Q: What does r2SCAN give for Cu<sub>6</sub>Zn<sub>2</sub>Ga [C2/m]?
A: The theoretical band gap is 0.00 eV.

Q: What does HSE06 give for KGeTaS<sub>5</sub> [P-1]?
A: The theoretical band gap is 1.67 eV.